| formula | space group | method | result |
|---|---|---|---|
| TlFr4F5 | I4, no. 79 | r²SCAN+SOC | valence spin splitting 0.00 meV; conduction spin splitting 67 meV |
| TaY2NaO6 | R3, no. 146 | r2SCAN meta-GGA | quadrupole coupling size (Ta) 471 MHz; highest NQR line (Ta) 101 MHz |
| Ta4Hf2C3As3 | C2/c, no. 15 | r2SCAN meta-GGA | field gradient Vzz (Hf) -5.19 ×10²¹ V/m²; field gradient's asymmetry (Hf) 0.24; quadrupole coupling size (Hf) 423 MHz; highest NQR line (Hf) 90.1 MHz |
| Ba3Mn2V4O14F2 | C2/m | HSE06 hybrid DFT | calculated least direct gap 3.91 eV |